Simulation summary

amorphous SiO2 with 4.1 OH per nm², reaction [C2H2N3]* + Ru(EtCp)2 → EtCp* + [C2H2N3]Ru(EtCp) (Ru(EtCp)2 = bis(ethylcyclopentadienyl)ruthenium) at a full inhibitor layer of 1,2,4-triazole (bound by triazole + OH* → C2H2N3* + H2O; 3.4 per nm²), less one molecule per cell,, 1.45 nm² cell by r2SCAN+rVV10 (remark: not checked against measurements; a higher saddle may lie on the way; from a constrained structure, not a true saddle; one patch of a glass that a learned potential made; the slab has a lower form) -> transition-state energy (relative to the separated reactants) 2.70 eV, activation barrier (from the adsorbed state) 3.60 eV
amorphous Si3N4 with 4.3 NH2 and 4.3 NH per nm², reaction [C5HF6O2]* + HfCl4 → Cl* + [C5HF6O2]HfCl3 at a full inhibitor layer of hexafluoroacetylacetone (enol) (bound by Hhfac + NH2* → C5HO2F6* + NH3; 1.7 per nm²), less one molecule per cell,, 1.16 nm² cell by HSE06-D3(BJ)//r2SCAN+rVV10 (remark: not checked against measurements; from a constrained structure, not a true saddle; its edge-sharing tetrahedra may be unusually reactive; one patch of a glass that a learned potential made; other bonds change too; the slab has a lower form) -> transition-state energy (relative to the separated reactants) 0.06 eV, activation barrier (from the adsorbed state) 2.13 eV
clean (110) surface of tungsten, reaction Ru(EtCp)2 → C14H17Ru* + H* (by C-H scission; Ru(EtCp)2 = bis(ethylcyclopentadienyl)ruthenium) at a full inhibitor layer of bis(dimethylamino)dimethylsilane (bound by SiMe2(NMe2)2 → SiC4H12N* + C2H6N*; 1.3 per nm²), supercell area of 1.48 nm² by r2SCAN+rVV10 (remark: not checked against measurements; an unconfirmed saddle; the inhibitors move aside, over an unknown barrier) -> transition-state energy (relative to the separated reactants) 0.65 eV, activation barrier (from the adsorbed state) 1.42 eV, shift of the transition-state energy by the inhibitor (inhibited less uninhibited surface, each at its best site) 4.68 eV